HSE06 gives substitutional carbon on the silicon site in the vicinity of the polar-face 4H-SiC/SiO2 interface (interface 2 between 4H-SiC (C face, (000-1)) and amorphous SiO2, 5.2 Å into the SiO2, 4 O nearest neighbours) (remark: one site in one model; a metastable level; not converged with the cell's size; this method missed its lab check) an E(-1/-2) − EV in terms of the 4H-SiC valence band edge of 2.54 eV, a -1/-2 transition level below the CBM of 4H-SiC of 0.59 eV, a Fermi level above the amorphous SiO2 VBM at which charge states -1 and -2 have equal formation energy of 4.70 eV and a thermodynamic transition level (-1/-2), energy below the conduction band minimum of amorphous SiO2 of 2.77 eV.